{"compound": "C22H44N2O4", "space_group": "P-1, triclinic", "method": "r2SCAN+rVV10", "formation energy relative to the convex hull [meV per atom]": 72, "cohesion energy [eV/atom]": 4.36, "crystal density [g/cm^3]": 1.22}
{"compound": "Mg4B6O12Se", "space_group": "I-43m, cubic", "method": "r2SCAN", "pressure derivative of the band gap [meV/GPa]": 47.8, "computed slope of Eg versus the natural logarithm of volume [eV]": -8.33, "computed V(∂Eg^dir/∂V) [eV]": -8.33, "inverse volume compressibility [GPa]": 174}
{"compound": "Mg3FePd12", "space_group": "P4/mmm", "method": "r2SCAN", "3d orbital population per Fe atom (occupied states)": 6.3, "DOS-weighted average of E − EF over occupied Fe 3d states [eV]": -3.99, "4d orbital population per Pd atom (occupied states)": 9.4, "DOS-weighted average of E − EF over occupied Pd 4d states [eV]": -2.65}
{"compound": "ZrRh4Sn6", "space_group": "I-42m, tetragonal", "method": "r2SCAN", "5p orbital population per Sn atom (occupied states)": 2.5, "DOS-weighted average of E − EF over occupied Sn 5p states [eV]": -3.66}
{"compound": "KNaSiF6", "space_group": "Pnma", "method": "r2SCAN", "electron density-of-states effective mass [m_0]": 0.59, "effective conduction band density of states (300 K) [per cm³]": 1.1e+19, "energy distance from the lowest conduction band to the next [eV]": 1.45, "hole effective mass [m_0]": 14, "DOS effective mass m*_DOS (holes) [m_0]": 16, "effective valence band density of states (300 K) [per cm³]": 1.7e+21}
{"compound": "TbCo12B6", "space_group": "R-3m", "method": "r2SCAN", "average Bader volume of Tb [Å3]": 15.8, "average Bader volume of Co [Å3]": 10.3, "average Bader volume of B [Å3]": 7.7}
{"compound": "Tl2Te2O5", "space_group": "P21/c, monoclinic", "method": "HSE06", "computed energy band gap [eV]": 3.4}
{"compound": "Pd6In3Ga", "space_group": "P21/m", "method": "r2SCAN", "palladium 4d density of states at the Fermi energy per eV per palladium atom": 0.27, "indium 5s density of states at the Fermi energy per eV per indium atom": 0.074, "indium 5p density of states at the Fermi energy per eV per indium atom": 0.33, "gallium 4s density of states at the Fermi energy per eV per gallium atom": 0.069, "gallium 4p density of states at the Fermi energy per eV per gallium atom": 0.37}
{"compound": "Ni4RhPt5", "space_group": "P4/mmm, tetragonal", "method": "r2SCAN", "incompressibility [GPa]": 239}
{"compound": "Cu3Ir4O12", "space_group": "Im-3, cubic", "method": "r2SCAN", "site-projected magnetic moment of Cu [Bohr magnetons]": 0.28, "site-projected magnetic moment of Ir [Bohr magnetons]": 0.43, "site-projected magnetic moment of O [Bohr magnetons]": 0.16}
{"compound": "NaSrIrH6", "space_group": "F-43m, cubic", "method": "r2SCAN shifted to the HSE06 gap", "direct absorption edge (α = 10 μm⁻¹) [eV]": 5.69, "α at 589 nm (direct transitions only) [per μm]": 0.00, "photovoltaic efficiency limit of a 0.5 μm film from direct optical transitions [%]": 0.0}
{"compound": "AgPdGaF6", "space_group": "P42nm, tetragonal", "method": "r2SCAN shifted to the HSE06 gap", "computed absorption onset relative to the band gap [eV]": 0.02, "direct absorption edge (α = 10 μm⁻¹) [eV]": 2.67, "α at 589 nm (direct transitions only) [per μm]": 0.00, "photovoltaic efficiency limit of a 0.5 μm film from direct optical transitions [%]": 8.0}